Simulation summary

Task: estimate the r2SCAN+rVV10 result for InSn₄Sb₅ (R3m).
Answer: plasma frequency anisotropy ωp,mid/ωp,max along the principal axes 0.91, flat-surface solar absorptance 16 %, visible light transmittance of a film 10 nm thick 14 %, −ε1/ε2 at 633 nm 1.44, reflectance at 633 nm 84 % and variation of reflectance R with polarisation at 633 nm 1 points

Task: estimate the r2SCAN result for SrAlGeO3(BO3) (R-3).
Answer: heat of formation -2.73 eV per atom